DFT results

* TiGa2Al (I-4m2): r²SCAN field gradient Vzz (Ti) -1.83 ×10²¹ V/m², field gradient's asymmetry (Ti) 0.00, quadrupole coupling size (Ti) 11.0 MHz, highest NQR line (Ti) 2.35 MHz, field gradient Vzz (Al) -1.10 ×10²¹ V/m², field gradient's asymmetry (Al) 0.00
* triclinic C13H13FO4S (No. 2): r²SCAN+rVV10 electron density of states mass 5.0 m_e, effective density of conduction states at 300 K 2.8e+20 per cm³, distance to the next conduction band 0.15 eV, hole mass 7.4 m_e, hole density of states mass 6.5 m_e, effective density of valence states at 300 K 4.1e+20 per cm³